splitting of Mo(C6H6)2* into co-products Mo(C6H6)* and C6H6* on the (321) face of molybdenum | rev-vdW-DF2 (remark: DFT didn't follow the whole path) | Mo-C distance in the transition state (breaking bond): 2.25 Å | magnitude of the transition state's imaginary frequency (rigid slab): 105 cm-1 | net Bader charge on the adsorbate in the transition state: -1.61 e | zero-point correction to the forward barrier: -0.01 eV